one H2S molecule on free-standing graphene with a ten-atom hole (two fused rings) whose 8 rim atoms each carry one H / RPBE-D3(0) on r2SCAN+rVV10 geometries (remark: r2SCAN+rVV10 missed its lab check on the few such cases measured) / ΔE_ads in the physisorption well (negative when bound) -0.305 eV
one HCl molecule on free-standing monolayer h-BN with a 13-atom hole (the three rings about one B) whose 9 rim atoms each carry one H / HSE06-D3(BJ) on r2SCAN+rVV10 geometries (remark: r2SCAN+rVV10 missed its lab check on the few such cases measured) / ΔE_ads in the physisorption well (negative when bound) -0.288 eV
atomic F adsorbate on the Sc-terminated ScSi (010) facet, axes c < a < b, 1.7 F atoms/nm², most stable site / BEEF-vdW on rescaled rev-vdW-DF2 geometries (remark: the same calculation in rev-vdW-DF2 missed its lab check on pure metals) / F adsorption energy relative to gas-phase HF − ½ H2, negative when exothermic -2.30 eV